First-principles data

intermetallic Ba4Au3Zn (space group Pmm2, No. 25), neutral Au-on-Zn antisite, pure-element reservoirs, 32-atom supercell by GGA-PBEsol -> E_f -1.02 eV
CdCoC2O6 (space group R-3, No. 148), neutral Cd-on-Co antisite, pure-element reservoirs, 40-atom supercell by HSE (remark: doubtful: it includes the strain energy of another functional's geometry) -> E_f 1.20 eV
Sr2MgAu4Ge3 (strontium magnesium gold germanide) (space group P-4m2, No. 115), neutral Au monovacancy (site 3 of 3), pure-element reservoirs, 30-atom supercell by HSE (remark: doubtful: it includes the strain energy of another functional's geometry) -> E_f 1.45 eV
Zr3Ge3N8 (space group Imm2, No. 44), neutral Li in an interstitial position, pure-element reservoirs, 28-atom supercell by SCAN (remark: doubtful: it includes the strain energy of another functional's geometry) -> E_f -0.81 eV
Ag2ZnCl4 (space group I-4), neutral Ag-on-Zn antisite, 35-atom cell, from the pure elements by GGA-PBEsol -> E_f 2.69 eV
Li2PbGeSe4 (space group I-42m, No. 121), neutral Ge-on-Li antisite, pure-element reservoirs, 32-atom supercell by vdW-DF-cx (remark: doubtful: it includes the strain energy of another functional's geometry) -> E_f 2.89 eV
ordered Ta0.1875Nb0.8125 (space group Amm2, No. 38), neutral Nb-on-Ta antisite (next to 6 Nb and 2 Ta), Ta-rich limit, 32-atom supercell by vdW-DF3-opt2 (remark: doubtful: it includes the strain energy of another functional's geometry) -> E_f 0.00 eV
Na2AgP (space group Cmcm), neutral Ag interstitial, 32-atom cell, from the pure elements by SevenNet-0 (machine-learned potential) -> E_f 0.97 eV
intermetallic PtPd3Bi8 (space group R-3, No. 148), neutral Pt-on-Bi antisite (next to 1 Bi and 3 Pd), pure-element reservoirs, 24-atom supercell by PET-OMat-S (machine-learned potential) -> E_f 1.05 eV
intermetallic La3Co2Sn7 (space group P2/m, No. 10), neutral Sn monovacancy (site 1 of 4), pure-element reservoirs, 24-atom supercell by r2SCAN+rVV10 (remark: doubtful: it includes the strain energy of another functional's geometry) -> E_f 1.28 eV
VGa2O4 (vanadium gallium oxide) (space group Imma, No. 74), neutral interstitial O, pure-element reservoirs, 28-atom supercell by r2SCAN+D3(BJ) -> E_f -0.77 eV
YbPd2Si2 (space group I4/mmm), neutral Si vacancy, 25-atom cell, from the pure elements by revTPSS (remark: doubtful: it includes the strain energy of another functional's geometry) -> E_f 2.26 eV
KH2N (space group P21212, No. 18), neutral interstitial N, pure-element reservoirs, 32-atom supercell by r2SCAN+D4 (remark: doubtful: it includes the strain energy of another functional's geometry) -> E_f 1.40 eV
intermetallic Fe2Pt (space group Pnma, No. 62), neutral Pt monovacancy, Fe-rich limit, 24-atom supercell by r²SCAN -> E_f 1.95 eV
MgLuAlO4 (magnesium lutetium aluminum oxide) (space group R3m, No. 160), neutral O monovacancy (next to 1 Al and 3 Mg), pure-element reservoirs, 28-atom supercell by PBEsol+D3(BJ) (remark: doubtful: it includes the strain energy of another functional's geometry) -> E_f 6.60 eV
intermetallic YScAgCu (space group P4mm, No. 99), neutral Ag-on-Y antisite, pure-element reservoirs, 32-atom supercell by LDA (remark: doubtful: it includes the strain energy of another functional's geometry) -> E_f 1.00 eV
Al7P4Sb3 (space group R3, No. 146), neutral Al monovacancy (site 1 of 3), pure-element reservoirs, 42-atom supercell by LDA (remark: doubtful: it includes the strain energy of another functional's geometry) -> E_f 4.54 eV
ordered Ga0.75Al0.25P0.75Sb0.25 (space group R3m, No. 160), neutral P-on-Ga antisite (next to 4 P), pure-element reservoirs, 32-atom supercell by BLYP (remark: doubtful: it includes the strain energy of another functional's geometry) -> E_f 2.42 eV
Rb2NaNbOF5 (space group I4mm, No. 107), neutral Rb monovacancy, pure-element reservoirs, 30-atom supercell by WC (remark: doubtful: it includes the strain energy of another functional's geometry) -> E_f 1.22 eV
Cs2SnHgBr6 (cesium tin mercury bromide) (space group R-3, No. 148), neutral interstitial Br, pure-element reservoirs, 30-atom supercell by HSE (remark: doubtful: it includes the strain energy of another functional's geometry) -> E_f 0.38 eV
intermetallic La5PdCu2 (space group Fmmm, No. 69), neutral Pd monovacancy, pure-element reservoirs, 32-atom supercell by PET-MAD-S 1.6 (machine-learned potential) (remark: doubtful: it relaxed to a cell whose proportions differ from the given one's by over 8%) -> E_f 2.12 eV
intermetallic Ta3Ru4Cu (space group Pmmm, No. 47), neutral Cu monovacancy, pure-element reservoirs, 32-atom supercell by PET-OMAD-S (machine-learned potential) -> E_f 1.47 eV
NaGaGeO4 (space group I-4, No. 82), neutral interstitial O, pure-element reservoirs, 35-atom supercell by GGA-PBEsol -> E_f 1.45 eV
Zr2Pd9Cu (space group P4/mmm), neutral Zr vacancy, 24-atom cell, from the pure elements by r²SCAN -> E_f 5.11 eV
ordered SrCu2Sn0.5Ge1.5 (space group P-4m2, No. 115), neutral Cu monovacancy (site 2 of 3), pure-element reservoirs, 30-atom supercell by HSE (remark: doubtful: it includes the strain energy of another functional's geometry) -> E_f 1.22 eV
ordered Cd0.875Hg0.125S0.5Se0.5 (space group P1, No. 1), neutral Se monovacancy (site 2 of 4), pure-element reservoirs, 32-atom supercell by r2SCAN+rVV10 (remark: doubtful: it includes the strain energy of another functional's geometry) -> E_f 3.02 eV
RbKAgP (rubidium potassium silver phosphide) (space group Amm2, No. 38), neutral P-on-Ag antisite, pure-element reservoirs, 32-atom supercell by PET-OMAD-S (machine-learned potential) -> E_f 0.60 eV
intermetallic NbW5Mo2 (space group I4/mmm, No. 139), neutral Nb-on-Mo antisite, pure-element reservoirs, 32-atom supercell by r2SCAN+SOC (remark: doubtful: it includes the strain energy of another functional's geometry) -> E_f -0.17 eV
Ba3Sc2BiO9 (space group P-3m1), neutral C interstitial, 30-atom cell, from the pure elements by PET-OMAD-S (machine-learned potential) -> E_f -2.01 eV
Hf4Zr3C7 (hafnium zirconium carbide) (space group R-3m, No. 166), neutral Zr monovacancy (site 1 of 2), pure-element reservoirs, 42-atom supercell by PET-OMAD-S (machine-learned potential) -> E_f 9.39 eV
MoReS2Te2 (space group Imm2), neutral Mo vacancy, 24-atom cell, from the pure elements by MACE-MPA-0 (machine-learned potential) -> E_f 2.82 eV
intermetallic CaScCu2Ga2 (space group P-3m1, No. 164), neutral Cu monovacancy, pure-element reservoirs, 36-atom supercell by r²SCAN -> E_f 1.37 eV